At the harmonic transition-state theory on rev-vdW-DF2 level, Zn(C2H5)2* dissociation into Zn(C2H5)* and C2H5* on W(110) (remark: this method missed its lab check on barriers; it probably has a faster way to split) shows a log10 of the forward rate coefficient in s⁻¹ at 200 °C of 12.4, a log10 of the forward rate coefficient in s⁻¹ at 300 °C of 12.4, a log10 of the forward rate coefficient in s⁻¹ at 400 °C of 12.5, a log₁₀(k_−1/s⁻¹), reverse step, per site with θ = 1 for each reacting adsorbate, T = 300 °C of 4.9 and a log10 of the probability of reaction per surface impingement from the gas at 300 °C of 0.0.
At the PBEsol + non-self-consistent spin-orbit coupling on rescaled r2SCAN geometries level, a free-standing (110) slab, 0.63 nm thick, of TaC (tantalum carbide) (space group Fm-3m) (4 atomic layers, 300 K, current along [1-10]) (remark: not checked against measurements) shows a width-normalized ballistic conductance of 6.02 G₀/nm, a Sharvin conductance per unit area of 0.742 ×10¹⁵ S/m², a ballistic conductance per unit area normalised by its bulk value of 0.687 and an electrical conductivity normalized to the bulk value for the same constant relaxation time of 0.407.
At the DFT-r2SCAN level, a defect pair of substitutional As and substitutional Bi in diamond-cubic germanium (space group Fd-3m) (net spin 1 μB at charge +1 and 0 μB at charge 0) (remark: one charge is never the lowest (negative U); it has rearranged away from the named sites; this method missed its lab check) shows a (+/0) donor level above the valence band of 0.07 eV and a (+/0) donor level below the conduction band of 0.37 eV.
At the r2SCAN+rVV10 on rev-vdW-DF2 geometries level, an ordered monolayer of the sulfonic acid C6H6O3S (R-SO3H → RSO3* + H*, R = phenyl, H* on a surface anion) on clean wurtzite ZnO(10-10) (2.98 molecules per nm², 1 per cell) (remark: this kind of calculation missed its lab check; such changes were mostly too negative) shows a coating-induced vacuum level shift without band bending of -0.68 eV.
At the DFT-r2SCAN level, interstitial B at the Σ5 (310)[001] symmetric tilt grain boundary in fluorite CoSi2 (1.12 solute atoms per nm²) (remark: not checked against measurements; a lower structure may exist) shows a most-stable-site segregation energy, bulk CoSi2 same-site reference, negative when bound of -1.08 eV.
According to ωB97M-V/SMD//B3LYP-D4, the aqueous cleavage of the Si-C bond of Si(OH)-CH2 at a corner of the cage Si4(CH2)6, whose other corners bear H (a cluster model of SiC) by water (3 further explicit waters, in pure water, dissociative path) (remark: this method missed its lab check) has a Gibbs energy of activation at 25 °C taken as the largest increase from the reactants or any preceding minimum of 208.5 kJ mol⁻¹ and a log10 of the pseudo-first-order Eyring rate constant per bond in s⁻¹ at 25 °C in pure water of -23.7.
At the DFT-HSE06 level, a defect pair of Ga-site Si and a vacancy on the Ga sublattice in alpha-gallium nitride (net spin 1 μB at charge +1 and 2 μB at charge 0) (remark: the spin is unsure; may be a broken-symmetry spin state; the carrier changes its orbital on the way; from an extrapolated curve; such barriers missed their lab check, and real ones can be far lower) shows a classical hole-capture energy barrier from the crossing of the configuration-coordinate curves, initial charge 0 of 0.05 eV.
At the transition-state theory with Eckart tunneling on PW6B95-D3(BJ)//ωB97X-D3(BJ) level, the gas-phase oxidative addition WCp2 + GeH4 → WH(GeH3)Cp2 (remark: the same calculation in ωB97M-V missed its lab check on rates; spin-contaminated; needs a change of spin, so may be far slower; another path, which needs no crossing of spins, may set the rate; may be far slower at low pressure; strong spin-orbit coupling is left out) shows a log10 of the singlet-channel high-pressure limiting rate coefficient in cm³ molecule⁻¹ s⁻¹ at 100 °C of -15.4, a log10 of the singlet-channel high-pressure limiting rate coefficient in cm³ molecule⁻¹ s⁻¹ at 200 °C of -14.8, a log10 of the singlet-channel high-pressure limiting rate coefficient in cm³ molecule⁻¹ s⁻¹ at 300 °C of -14.4 and a log10 of the singlet-channel high-pressure limiting rate coefficient in cm³ molecule⁻¹ s⁻¹ at 400 °C of -14.1.